First-principles data

compound  space group  functional  average volume per atom [Å³/atom]
Ta2V3Si  P63/mmc  revTPSS  14